First-principles data

Calculations on K2RhInH6 in Fm-3m (temperature: 300, doping: 20) with r2SCAN's bands with HSE06's correction to the gap (without spin-orbit coupling) yield a computed band gap of the bands used, negative for an overlap of 0.92 eV.

With r2SCAN's bands with HSE06+D3's correction to the gap (without spin-orbit coupling), we obtain for potassium hexabromopalladate in Fm-3m (temperature: 300, doping: 20) a computed band gap of the bands used, negative for an overlap of 1.23 eV.

With r2SCAN's bands with HSE06's correction to the gap (without spin-orbit coupling), we obtain for Au2BrCl in I41md (temperature: 300, doping: 19) a computed band gap of the bands used, negative for an overlap of 2.27 eV.

With r2SCAN's bands with HSE06's correction to the gap (without spin-orbit coupling), we obtain for chalcopyrite-type LiPN2 (temperature: 300, doping: 19) a computed band gap of the bands used, negative for an overlap of 5.14 eV.

Calculations on wurtzite zinc monosulfide in P63mc (temperature: 900, doping: 20) with r2SCAN's bands with HSE06's correction to the gap (without spin-orbit coupling) yield a computed band gap of the bands used, negative for an overlap of 3.35 eV.